Q: What does r²SCAN give for Zr4GaC2 (space group P63/mmc)?
A: The net magnetization is 0.00 Bohr magnetons per atom.

Q: What does r2SCANh give for AcSiS₃ (space group P2₁/c)?
A: The net magnetization is 0.00 Bohr magnetons per atom.

Task: estimate the PBE0 result for BiLiF₄ (space group I4₁/a).
Answer: net magnetization 0.00 Bohr magnetons per atom

Task: estimate the r2SCAN+rVV10 result for V₃CsO₈ (space group P2₁/m).
Answer: net magnetization 0.00 Bohr magnetons per atom